Calculated properties

DFT-r2SCAN run on lanthanum thorium nitride (LaThN2) (R-3m, no. 166) finished: net magnetic moment = 0.00 μB/atom
r2SCAN+U run on Sc4V2O9 (P-3c1) finished: density = 4.21 g/cm³, energy above competing phases = 48 meV/atom
DFT-r2SCAN run on intermetallic YCo3Ni2 (P6/mmm, no. 191), (11-21) face finished: surface energy = 2.02 J/m2
r2SCAN+rVV10 run on Mg4TeSe3 (I-42m, no. 121) finished: bulk modulus = 47 GPa